Calculated properties

We ran PET-OMat-S (machine-learned potential) on Al$_3$CuBa (I4mm) and found that its elastic constant C44 is 46.20 GPa, its Poisson's ratio (Hill average) is 0.251, its longitudinal speed of sound in a polycrystal is 4.721 km/s, its transverse speed of sound in a polycrystal is 2.723 km/s and its elastic Debye temperature is 320.2 K. We ran BEEF-vdW on LaCsTe$_2$O$_8$ (P$\bar{3}$m1) and found that its bulk modulus is 17 GPa.